Simulation summary

crystal, space group, method, DOS at the Fermi level [per eV per atom]
RuTa3, P4/mmm, DFT (r2SCAN), 0.36
SrMgAg2Ge, Imm2, DFT (r2SCAN), 0.43
Sc2Pd5Zn, Pbam, DFT (r2SCAN), 0.16
Pd5SrTe2, Immm, DFT (r2SCAN), 0.53
Ga2CoMgLa, P4/mmm, DFT (r2SCAN), 0.16
Sc2ZrAu6, C2/m, DFT (r2SCAN), 0.34
Mn2LaSi, R3m, DFT (r2SCAN), 0.48
In2IrCoLa6, I4/mmm, DFT (r2SCAN), 0.97
Cu3NiCa2, P6_3/mmc, DFT (r2SCAN), 0.52
GaPd3La2Si4, P-4m2, DFT (r2SCAN), 0.33
ZnPt3Y2, Fmmm, DFT (r2SCAN), 0.62
Y2Pt9Sb, P4/mmm, DFT (r2SCAN), 0.45
Cu3RhLa2Ge4, P-4m2, DFT (r2SCAN), 0.54
In3Pd12Hf, P4/mmm, DFT (r2SCAN), 0.56
Ba3IrPt, R-3m, r2SCAN+rVV10, 0.52
ZnAgCa2, P4/mmm, DFT (r2SCAN), 0.71
Pt2Rh3Fe2, Cmmm, DFT (r2SCAN), 0.92
CuNiSr2Sb2, P-6m2, r2SCAN+rVV10, 0.48
CaFe6Ge6, Immm, DFT (r2SCAN), 0.23
Ti3ZrHf2N6, C2/m, DFT (r2SCAN), 0.38
Zn2Au2Pd5, C2/m, DFT (r2SCAN), 0.35
Mg2Ti2Pt3, R3m, DFT (r2SCAN), 0.029
AlAu2Ca2, C2/m, DFT (r2SCAN), 0.63
La3Y4, I4/mmm, DFT (r2SCAN), 0.95